## elementary step acac* + NH3* -> Hacac* + NH2* on the Rh(100) surface, Hacac: acetylacetone (enol), acac: acetylacetonate
rev-vdW-DF2 results
remark: this method missed its lab check
reaction barrier referenced to the separately adsorbed reactants: 0.72 eV

## cubic ZnTe, Al_Zn center, q = +1
r²SCAN results
isotropic on-site force constant of Al: 8.2 eV/Å²

## otherwise H-covered Si(111), band of the bend of SiH bonded to three Si (4 modes per cell) at the reacting site after the step B2H6(g) → BH3* + BH3(g) (at two neighbouring top atoms (bare Si and bare Si)), 1.2 nm² cell
r2SCAN+rVV10 results
remark: the product may have lower forms
intensity-weighted harmonic frequency ΣI_iω_i/ΣI_i: 620 cm-1
harmonic freq. (deuterated, H → D): 462 cm-1

## InSb (F-43m) with Be on 3.12% of the In sites (4.5×10²⁰ cm⁻³), periodic array of neutral dopants, at the undoped r2SCAN+rVV10 lattice, no spin-orbit coupling
LAK on r2SCAN geometries results
remark: not checked against measurements
band velocity at E_F normalised to the undoped value after correction for band folding by the dopant array: 0.98
Fermi-surface spectral weight of the unfolded band: 98 %
Be band character at E_F: 0.4 %
pre-doping band weight on the replaced atom at E_F: 0.7 %

## cubic GaP, Rh_Ga center, total magnetic moment 3 μB for q = -1 and 2 μB for q = -2
r²SCAN results
remark: this method missed its lab check
(1-/2-) double acceptor level above the valence band: 1.51 eV
(1-/2-) double acceptor level below the conduction band: 0.34 eV

## amorphous Ga-Zn mixed oxide with a molar Ga-to-Zn ratio of 5:1, O atom (bonded to 2 Ga and 2 Zn; 3.52 Å from the defect) at interstitial H (charge -1; as a hydroxyl; nearest metals Ga at 2.3 Å, Ga at 2.4 Å, Ga at 2.6 Å, Zn at 2.7 Å and Ga at 3.1 Å)
LAK on r2SCAN geometries results
remark: such values missed their lab check; a learned potential made the glass; metals trap two of the electrons
¹⁷O quadrupole coupling C_Q (eQV_zz/h): 3.34 MHz

## interstitial B in amorphous W2C, initially placed in the largest voids and relaxed, averaged over sites
RPBE on r2SCAN geometries results
remark: not checked against measurements; a learned potential made the glass; the glass settled further at some sites
solution energy relative to bulk B: -0.19 eV

## Ta-doped 2H-MoTe2 (P63/mmc) with 4.17% of Mo sites substituted (5.4×10²⁰ cm⁻³), bulk layered host at its undoped r2SCAN+rVV10 lattice constants, regularly spaced neutral dopants, without spin-orbit effects
HSE06 on r2SCAN+rVV10 geometries results
remark: not checked against measurements; the sampled k-points may miss some valleys
E_V − E_F (undoped host with the same number of holes in jellium): 0.146 eV